crystal & case & method & remark & result \\
\hline
gas-phase ion-pair formation e⁻ + ZnMe(hmds) → Zn(hmds)⁺ + CH3⁻ + e⁻ & hmds: bis(trimethylsilyl)amido & B2GP-PLYP-D3(BJ)//ωB97X-D3(BJ) & not checked against measurements & thermochemical reaction threshold ΔE(0 K) 10.59 eV \\
the gas-phase dissociative electron attachment e⁻ + La(SH)2 → La(SH) + SH⁻ & - & B2GP-PLYP-D3(BJ)//ωB97X-D3(BJ) & not checked against measurements & thermochemical reaction threshold ΔE(0 K) 1.67 eV \\
60°-aligned WSe$_2$ (bottom)/MoSe$_2$ (top) heterobilayer with stacking order AbA-CbC & sites lettered from the bottom, anions in capitals, strained to a common lattice, in an applied vertical field D/ε0, positive upward, atoms held fixed, steps are vacuum above minus below, without the applied field's own drop & LDA & not checked against measurements & potential step ΔV under a vertical field of 2 V/nm 2212.3 mV \\
elementary step Ti(CH$_3$)* → Ti(CH$_2$)* + H* at the N/Ti-terminated (100) surface of TiN & - & rev-vdW-DF2 & the program warned about an electronic state; the barrier may be too low, as DFT didn't follow the whole path & C-H bond length in the transition state (breaking bond) 1.56 angstrom; imaginary frequency of the transition state (magnitude, rigid slab) 1012 cm^-1; q$_{Bader}$(ads) at the TS 0.10 e; zero-point energy contribution to the forward activation barrier -0.12 eV \\
polar orthorhombic (Pca21) ZrO2 with Al on 3.12% of the cation sites, Y on 3.12% of the cation sites and compensating vacancies on 1.56% of the O sites & stress-free, one quasi-random Zr30AlYO63 cell & HSE06 & not checked against measurements & ⟨ε$_∞$⟩ 4.57 \\
shorted Hf$_{0.5}$Zr$_{0.5}$O$_2$-based FeCAP (Pca21 phase, (111) orientation) with Ag(111) electrodes & single-domain ordered-alloy film of 6 cation layers, abrupt interfaces, fcc-Ag coherently strained to the film, cubic fluorite as the polarization reference & LDA on r2SCAN+rVV10 geometries & not checked against measurements; the electrode is strained by up to 6.6%; an electrode reconstructed & out-of-plane electric field E$_{film}$ (negative if opposed to the polarization P) -4.4 MV/cm \\
a vacancy of O at the 180° domain wall on (100) in polar orthorhombic (Pca21) Hf0.5Zr0.5O2 & with the tetragonal pattern reversed and the polar layers in register, cations ordered in planes that alternate along c, charge +2, defect at (0.25, 0.75, 0.25) of the non-polar parent's cell, 3-fold O site, one defect per 51 Å² of wall & PBEsol on r2SCAN+rVV10 geometries & not checked against measurements; uncorrected for its images' field, which can attract the wall & absolute energy difference between the two domains 0.011 eV \\
amorphous indium gallium zinc oxide with an atomic ratio of In:Ga:Zn = 3:1:2 & H atom (of a hydroxyl; nearest O at 0.981 and 1.88 Å; its O has In at 2.16 Å (which has 6 O), In at 2.17 Å (6 O), Zn at 2.25 Å (5 O)) at interstitial H (charge -1; as a hydroxyl; nearest metals Zn at 2.2 Å, In at 2.5 Å, In at 2.7 Å, Ga at 3.3 Å and Ga at 3.3 Å) & r²SCAN & such values missed their lab check, which had only other elements; a learned potential made the glass; the structure isn't a minimum in HSE06; it may ionize in a larger cell; metals trap two of the electrons, and in HSE06 such forms are almost never as stable as charge +1; includes a lasting rearrangement of the glass & ²H quadrupole coupling constant C_Q 0.246 MHz; EFG asymmetry parameter η 0.09 \\